Calculated properties

BaAu2As2 (barium gold arsenide) (space group C2/m)
functional: r²SCAN
unscreened Drude ħω_p: 2.09 eV
smallest principal value of unscreened ħω_p: 1.56 eV
energy of the lowest plasmon mode: 12.60 eV
solar absorptance of an opaque sample: 50 %
T_lum (film thickness 10 nm): 29 %
hyperbolic bandwidth: 0.00 eV

Fe2GeI8 (space group C2/m)
functional: r2SCAN+U+rVV10
Fe 3d electron count per atom (filled states): 6.1
DOS-weighted average of E − E_VBM over occupied Fe 3d states: -5.66 eV
Ge 4s electron count per atom (filled states): 2.0
DOS-weighted average of E − E_VBM over occupied Ge 4s states: -6.48 eV
Ge 4p electron count per atom (filled states): 1.9
I 5p electron count per atom (filled states): 5.3

TaV5Pt2 (space group P-4m2)
functional: r²SCAN
mean Bader atomic volume of tantalum: 14.9 Å³
mean Bader atomic volume of vanadium: 11.1 Å³
mean Bader atomic volume of platinum: 22.8 Å³

Ca4BiAsN (space group I4mm)
functional: r2SCAN+rVV10
first-neighbor distance r(Ca–N): 2.35 Å
first-neighbor distance r(Ca–As): 3.10 Å
first-neighbor distance r(Ca–Bi): 3.14 Å

Au-Ga-Sn compound Au2GaSn8 (space group C2/m)
functional: r²SCAN
density of states at the Fermi level with spin-orbit coupling: 0.39 per eV per atom

USbS (space group P4/nmm)
functional: r²SCAN
imaginary part of the dielectric constant due to interband transitions at 0.5 eV: 23
imaginary part of the dielectric constant due to interband transitions at 0.75 eV: 19
imaginary part of the dielectric constant due to interband transitions at 1 eV: 33
imaginary part of the dielectric constant due to interband transitions at 1.25 eV: 16
imaginary part of the dielectric constant due to interband transitions at 1.5 eV: 8.5
imaginary part of the dielectric constant due to interband transitions at 2 eV: 5.9

Cu-Zn-In compound Cu4Zn8In (space group I4/mmm)
functional: r²SCAN
absorption cross section per unit volume of a small sphere in water from 400 to 700 nm: 8.4 μm²/μm³
absorption cross section per unit volume of a small sphere in water from 700 to 1350 nm: 1.6 μm²/μm³

PtIn6Ga2O8 (platinum indium gallium oxide) (space group Fm-3m)
functional: r²SCAN
rigidity modulus: 59.4 GPa
elastic modulus (E): 157 GPa
Poisson ratio (ν): 0.32
density: 7.58 g/cm³
modulus of hydrostatic compression: 144 GPa
AU: 0.56

MgAg6Zn8 (space group R-3)
functional: r²SCAN
real part of the dielectric function at 633 nm: -22
ε″(633 nm): 16

Y-Cu-Ag compound Y6Cu5Ag (space group Cmmm)
functional: r²SCAN
remark: metallic, and in good metals electrons carry most of the heat
B/G ratio: 2.05
P-wave velocity VP: 4.44 km/s
transverse sound velocity: 2.41 km/s
average acoustic velocity: 2.69 km/s
ΘD: 289 K
minimum lattice thermal conductivity: 0.67 W/m·K

CsMnGaF6 (space group Imma)
functional: r2SCAN+U
mean Mn spin magnetic moment including the spin polarization it induces: 5 μB

Cr2CoNi (space group Pmmm)
functional: r²SCAN
first-neighbor distance r(Cr–Co): 2.53 Å
first-neighbor distance r(Cr–Ni): 2.53 Å

Sc-Ni compound ScNi8 (space group I4/mmm)
functional: r²SCAN
plasma energy: 4.22 eV
root-mean-square Fermi velocity: 3.12 ×10⁵ m/s
figure of merit ρ0λ: 10.7 ×10⁻¹⁶ Ω m²
minimum plasma frequency: 4.18 eV
max. plasma freq.: 4.25 eV
product of bulk resistivity and mean free path (ρ0λ) along the optimal axis: 10.6 ×10⁻¹⁶ Ω m²

NH4BePO4 (space group Pna2_1)
functional: r²SCAN
B/G ratio: 1.74
P-wave velocity VP: 7.42 km/s
transverse sound velocity: 4.23 km/s
average acoustic velocity: 4.70 km/s
ΘD: 688 K
minimum lattice thermal conductivity: 2.1 W/m·K

C15H15NSe2 (space group P-1)
functional: HSE
theoretical E_gap: 3.80 eV

Ba2Au2SnAs (barium gold tin arsenide) (space group P-6m2)
functional: r²SCAN
total spin moment (SOC included): 0.23 μB per formula unit